Calculations on Cl6 Na1 Sn1 Tb1 [P-31c] with r2SCAN+rVV10 shifted to the HSE06 gap yield a long-wavelength index of refraction of 1.89, an optical permittivity ε_opt of 3.57, a refractive index at 589 nm of 1.95, a long-wavelength birefringence of 0.017, a double refraction for 589 nm light of 0.016 and a reciprocal dispersive power of 20. With r2SCAN+rVV10 shifted to the HSE06 gap, we obtain for SrEuAuSb [F-43m] a long-wavelength index of refraction of 4.88, an optical permittivity ε_opt of 23.8, a refractive index at 589 nm of 3.63, a direct absorption onset at α = 1 μm⁻¹ of 0.83 eV, a computed onset energy in excess of the band gap E_g of 0.31 eV and a direct absorption onset at α = 10 μm⁻¹ of 0.85 eV. Calculations on C22H40N4 [P-1] with r2SCAN+rVV10 shifted to the HSE06 gap yield a long-wavelength index of refraction of 1.74, an optical permittivity ε_opt of 3.03, a refractive index at 589 nm of 1.84, a long-wavelength birefringence of 0.387, a double refraction for 589 nm light of 0.586 and a direct absorption onset at α = 1 μm⁻¹ of 2.74 eV. With r2SCAN+U shifted to the HSE06 gap, we obtain for Cr1 F6 Zn2 [P2_1/c] a long-wavelength index of refraction of 1.52, an optical permittivity ε_opt of 2.31, a refractive index at 589 nm of 1.54, a long-wavelength birefringence of 0.032, a double refraction for 589 nm light of 0.035 and a direct absorption onset at α = 1 μm⁻¹ of 2.95 eV. Calculations on Cu1 Se2 Y1 [P-42_1m] with r2SCAN shifted to the HSE06 gap yield a long-wavelength index of refraction of 2.73, an optical permittivity ε_opt of 7.43, a refractive index at 589 nm of 3.07, a long-wavelength birefringence of 0.135, a double refraction for 589 nm light of 0.128 and a direct absorption onset at α = 1 μm⁻¹ of 2.22 eV. Calculations on K1 O2 Sc1 [P6_3/mmc] with r2SCAN shifted to the HSE06 gap yield a long-wavelength index of refraction of 1.85, an optical permittivity ε_opt of 3.43, a refractive index at 589 nm of 1.88, a long-wavelength birefringence of 0.080, a double refraction for 589 nm light of 0.086 and a reciprocal dispersive power of 41. With r2SCAN shifted to the HSE06 gap, we obtain for N6 Np1 Th3 [R-3] a long-wavelength index of refraction of 2.74, an optical permittivity ε_opt of 7.50, a refractive index at 589 nm of 2.96, a long-wavelength birefringence of 0.079, a double refraction for 589 nm light of 0.113 and a direct absorption onset at α = 1 μm⁻¹ of 2.83 eV. With r2SCAN+rVV10 shifted to the HSE06 gap, we obtain for O8 Sr1 Te2 U1 [C2/m] a long-wavelength index of refraction of 1.95, an optical permittivity ε_opt of 3.80, a refractive index at 589 nm of 1.99, a long-wavelength birefringence of 0.174, a double refraction for 589 nm light of 0.180 and a reciprocal dispersive power of 32.